Simulation summary

Ti2NbVN4 [C2/m], +0.8% biaxial strain in the (100) plane
functional: GFN1-xTB (tight binding)
strain energy: 1.507 meV/atom
average in-plane stress (σ<sub>xx</sub> + σ<sub>yy</sub>)/2 (tensile > 0): 3.340 GPa

Ni<sub>3</sub>SO<sub>6</sub> [R3, #146], on the lattice of Ni3SeO6
functional: HSEsol
maximum site-projected spin moment: 1.703 μ_B

Sn3Si [P-4m2], +1.6% uniaxial strain along [110]
functional: PET-OMAD-S (machine-learned potential)
strain energy: 0.979 meV/atom
uniaxial normal stress (compression negative): 0.647 GPa

CsSnI<sub>2</sub>Br perovskite [P4/mmm, #123], +1.5% uniaxial strain along [100]
functional: PBEsol
strain energy: 1.246 meV/atom
uniaxial normal stress (compression negative): 0.628 GPa